formula & symmetry & case & theory & remark & result \\
\hline
CCl2F2 & Fdd2 & at 3 GPa & rev-vdW-DF2 & - & V/N 16.3 A^3/atom \\
ordered SnSe$_{0.75}$Te$_{0.25}$ & - & two-dimensional crystal, +1.5% equibiaxial in-plane strain & SCAN+rVV10 & - & ionization energy 4.70 eV \\
Rb3RhClF5 & Cm & - & vdW-DF-cx & doubtful & average electron effective mass 3.38 m0 \\
TaIrCuAl5 & P3m1 & - & DFT-r2SCAN & - & V/N 15.5 A^3/atom \\
Ti4Pt2Si3Ge & Amm2 & - & MACE-MPA-0 (machine-learned potential) & - & lowest Γ-point phonon frequency excluding acoustic modes (imaginary reported as negative) 60.48 cm^-1 \\
Fe3Sn2 & R-3m & +1.5% biaxial strain in the (0001) plane & DFT-PBEsol & - & V/N 15.8 A^3/atom \\
KCd$_{2}$Hg$_{2}$As$_{3}$ & R$\bar{3}$m, no. 166 & - & DFT-r2SCAN & - & calculated bandgap 0.00 eV \\
Mo$_{3}$Ta$_{5}$ & P4/mmm, no. 123 & - & DFT-r2SCAN & - & V/N 17.0 A^3/atom \\